Calculated properties

compound & space group & case & method & remark & result \\
\hline
aqueous [Ru(C6H5N3)(H2O)5]²⁺ & - & octahedral, singlet, ligand bound by 1 ring N, protonated at ring N; ligand, in any protonation state: benzotriazole & B3LYP-D4/C-PCM with no outer waters & - & O–H bond length for the most positively charged H 0.972 angstrom; ZPE 621.3 kJ mol⁻¹; Ru coordination number 6 \\
ordered Hf$_{0.5}$Zr$_{0.5}$O$_2$ & Cmmm & lanthanum-on-hafnium substitution & DFT-HSE06 & a lower state may be missing; a further charge may be stable; not checked against measurements & minimum stable charge state -1 e \\
amorphous InGaZnO4 of low density (5.53 g/cm³) & - & O atom (neighbours Ga at 1.88 Å (which has 4 O), In at 2.04 Å (4 O), In at 2.07 Å (5 O); 2.35 Å from the defect) at an O vacancy (charge +2; the missing O was bonded to 2 In and 1 Ga; nearest metals In at 2.1 Å, In at 2.5 Å, Ga at 2.6 Å, Ga at 3.2 Å and Zn at 3.6 Å) & DFT-r2SCAN & such values missed their lab check; a learned potential made the glass; includes a lasting rearrangement of the glass & C_Q(¹⁷O) 6.00 MHz; EFG asymmetry parameter η 0.81 \\
non-polar orthorhombic (Pbcn) HfO2 with uncompensated vacancies on 4.69% of the O sites & - & fully relaxed Hf$_{32}$O$_{61}$ supercell & DFT-PBEsol & not checked against measurements & energy difference from the polar Pca2_1 phase, E − E(Pca2_1) 99.3 meV per formula unit \\
Al3Sc & Pm-3m & Fe on Al's site at the superlattice intrinsic stacking fault on (111), with a shift of 1/3[-1-12] & DFT-r2SCAN & - & d$_{min}$(Fe–X) at the site nearest the fault plane, X = any neighboring atom 2.724 angstrom; Bader charge of Fe far from the fault -0.71 e; distance between Fe and its closest neighboring atom, far from the fault 2.798 angstrom; defect relaxation volume away from the fault, in the bulk-like region -3.0 Å³ \\
beta-trisilicon tetranitride & - & pair made of a boron-on-silicon substitution and a carbon-on-silicon substitution, charge 0, spin 1/2, about C1 symmetry, nucleus: B with 4 N at 1.56 to 1.80 Å, part of the defect, 4.08 Å from the atom with the most spin & r2SCAN on HSE06 geometries & - & boron-11 quadrupole coupling constant (QCC) 1.60 MHz; net spin within the atom's Voronoi cell 0.000 electrons \\
As in place of one Ni atom 3.8 Å below the Ni-terminated δ-Ni2Si(100) surface & - & axes b < a < c, As relaxes off the site & rev-vdW-DF2 & this method missed its lab check on pure metals; the clean slab may be magnetic; a host atom moved far off its site & substitution energy ΔE$_{sub}$ (As source: AsH$_3$ gas minus 3/2 H$_2$, Ni sink: bulk ferromagnetic Ni) 0.99 eV \\
the reaction Ru(C2H5)Cp(CO)2* + H* → Ru(C2H5)(CO)2* + CpH* on Ru(0001) & - & - & rev-vdW-DF2 & this method missed its lab check; only an estimate, as no saddle converged & barrier height from the separately adsorbed reactants 1.07 eV \\
amorphous SiO2 with 4.1 OH per nm² & - & reaction C2H6ClOSi* + H* → C2H7ClOSi at a full inhibitor layer of dichlorodimethylsilane (bound by SiMe2Cl2 + H* → SiC2H6Cl* + HCl; 2.8 per nm²), 1.45 nm² cell & transition-state theory on r2SCAN+rVV10 & this method missed its lab check on layers' densities and losses; one patch of a glass that a learned potential made; the slab has a lower form & log10(k$_{des}$/s⁻¹) of the gaseous product at 250 °C 12.4 \\
Al2O3 on As-terminated In0.5Ga0.5As(001) & - & As atom (bonded to 1 H at 1.50 Å, 1 As at 2.48 Å, 1 Ga at 2.57 Å and 1 In at 2.66 Å; 1.4 Å into the In0.5Ga0.5As from the interface) in a stack & r2SCAN ΔSCF on HSE06 geometries & atoms' shifts narrowly missed their lab check; one small model of the interface; the alloy is an ordered stand-in & ΔBE(As 3d) vs. the In$_{0.5}$Ga$_{0.5}$As interior mean 1.02 eV \\
SiGe (F-43m) at a substitutional Pb doping level of 7.3×10²⁰ cm⁻³ (Si-site dopant fraction x = 3.12%) & - & chemically ordered alloy, periodic neutral impurities, r2SCAN lattice of the undoped host, spin-orbit coupling neglected & TASK on r2SCAN geometries & not checked against measurements & energy of the L valley above the CBM (undoped) 0.541 eV; doping-induced shift of the L valley relative to the conduction band edge 0.001 eV \\
gaseous SeO2F2⁻ & - & doublet, anion of: difluorodioxoselenium & ωB97X-D3(BJ) & - & energy of zero-point vibrations 0.258 eV; lowest harmonic vibrational wavenumber 140 cm^-1; highest harmonic frequency ω$_{max}$ 975 cm^-1 \\
2H-aluminium nitride & - & pair made of an aluminum monovacancy and an interstitial hydrogen atom, charge 0, spin 1, about Cs symmetry, nucleus: Al with 4 N at 1.87 to 1.89 Å, 1.89 Å from the atom with the most spin, mean of 2 alike & DD-PBE0 on HSE06 geometries & the isotropic part lacks core polarization & ²⁷Al isotropic hyperfine coupling constant -11.7 MHz; axial hyperfine coupling constant b of ²⁷Al with A∥ = a + 2b 0.82 MHz \\
H-terminated Si(110) (one H per top Si atom) with 3.2 HCl per nm² adsorbed & - & reaction HCl(g) → HCl(surface, split or whole), simulation cell with a 1.25 nm² cross-section parallel to the surface & r2SCAN+rVV10 & this method missed its lab check on metals; a rebuilt layer, which a real surface needn't reach & mean ΔE$_{rxn}$ from zero up to this coverage -0.64 eV; ΔE$_r$ averaged over the coverage interval starting at 2.4 nm⁻² and ending at this coverage -0.49 eV \\
CHF$_3$ adsorbed on OH-terminated amorphous HfO$_2$ (6.7 OH nm⁻²) & - & molecular adsorption, coverage 0.84 nm⁻² & r2SCAN+rVV10 & one small patch, and a learned potential made the glass & q$_{ads}$ (Bader, net) -0.04 e; vacuum energy level shift on adsorption 0.14 eV \\
a-Ta$_2$O$_5$ (4.7 OH/nm²) & - & reaction O-H* + MoO2Cl2 → O-MoO2Cl* + HCl at a full inhibitor layer of butanethiol (bound by BuSH + OH* → C4H9S* + H2O; 3.1 per nm²), less one molecule per cell,, cell footprint 1.27 nm² & r2SCAN+rVV10 & an unconfirmed saddle; one patch of a glass that a learned potential made; the slab has a lower form & Bader partial charge on the reacting O atom in the transition-state structure -1.25 e; Bader partial charge on the reacting H atom in the transition-state structure 0.52 e; Bader partial charge on the reacting Mo atom in the transition-state structure 2.59 e; Bader partial charge on the reacting Cl atom in the transition-state structure -0.58 e \\
bare W(110) surface & - & reaction [C5H7O2]* + Mo(cht)(CO)3 → [C5H7O2]Mo(cht)(CO)2* + CO (Mo(cht)(CO)3 = tricarbonyl(cycloheptatriene)molybdenum) at a full inhibitor layer of acetylacetone (enol) (bound by Hacac → C5H7O2* + ½ H2; 2.7 per nm²), cell footprint 1.48 nm² & r2SCAN+rVV10 & not checked against measurements; a spectator ligand has slipped on or left its metal; from a constrained structure, not a true saddle & E$_{TS}$ relative to the separated reactants 1.84 eV; activation barrier relative to the adsorbed state 2.50 eV \\
a parallel bilayer of SnS2 on GaS in AbbA AbC stacking & - & sites lettered from the bottom, anions in capitals, strained to a common lattice & r2SCAN+rVV10 & not checked against measurements & interlayer sliding energy relative to the AbbA BcA registry 66.24 meV per unit cell; vdW gap d$_{vdW}$ (atomic plane to atomic plane) 3.781 angstrom; dipole potential step (upper vacuum relative to lower vacuum) -17.5 mV \\
gaseous WO2HCl & - & - & PBE0-D3(BJ) & - & molecular dipole moment 2.20 D; HOMO energy, E$_{HOMO}$ -9.66 eV; calculated HOMO-LUMO separation 6.26 eV; zero-point vibrational energy 39.6 kJ mol⁻¹; absolute entropy at 298 K (standard state) 321 J/(mol K); harmonic wavenumber of the most intense infrared absorption 1031 cm^-1 \\
bixbyite indium sesquioxide & Ia$\bar{3}$ & oxygen self-interstitial, charge +1, spin 1/2, about C1 symmetry, nucleus: In with 5 O at 2.07 to 2.20 Å, 2.92 Å from the atom with the most spin & r2SCAN on HSE06 geometries & the isotropic part lacks core polarization & Fermi contact hyperfine parameter a of ¹¹⁵In -8.54 MHz; ¹¹⁵In dipolar hyperfine coupling T (A∥ = A$_{iso}$ + 2T) 1.82 MHz \\
monoclinic zirconium oxide & P2$_1$/c & interstitial silver diffusion, path: the lowest for long-range travel, charge +1 & DFT-HSE06 & a rival form or path lies close; not checked against measurements & activation volume for migration (positive when the barrier increases with pressure) 5.8 Å³; ∂E$_m$/∂ε$_{biax}$ in the (001) plane, tensile strain positive -114 meV/%; strain derivative of the migration barrier for uniaxial stress along [100] (tensile strain positive) -28 meV/% \\
zincblende gallium monophosphide & F$\bar{4}$3m & gallium monovacancy, charge 0, spin 3/2, about Td symmetry, nucleus: P with 4 Ga at 2.36 to 2.38 Å, 3.9 Å from the atom with the most spin, mean of 12 alike & r2SCAN on HSE06 geometries & - & net spin within the atom's Voronoi cell 0.042 electrons \\
rutile tin(IV) oxide & - & silver-on-tin substitution, charge +1, atom: Sn with 6 O at 2.05 to 2.08 Å, 3.2 Å from the defect & HSE06 ΔSCF on r2SCAN geometries & such values missed their lab check, which had only other elements & Sn 3d core-level binding energy shift from the defect-free crystal 0.33 eV \\
A15 Nb$_3$Sb & - & r²SCAN geometry & r2SCAN+SOC & - & specific Sharvin conductance, (001) plane 0.214 ×10¹⁵ S/m²; specific Sharvin conductance, (110) plane 0.222 ×10¹⁵ S/m²; specific Sharvin conductance, (111) plane 0.230 ×10¹⁵ S/m² \\